{"compound": "ordered Ge0.25Si0.75", "space_group": "Pmm2, No. 25", "system": "phosphorus at the silicon position (P_Si) (site 2 of 3), biaxially strained by +1% in the (100) plane ({110} in cubic notation), substituted fraction 1/24", "method": "PBE", "remark": "doubtful", "substitutional energy [eV]": 0.40}
{"compound": "Cu2InGaTe4", "space_group": "I-4", "system": "Sn substituting for Ga, 1 in 4", "method": "r2SCAN", "theoretical gap between the highest occupied and lowest unoccupied levels [eV]": 0.000}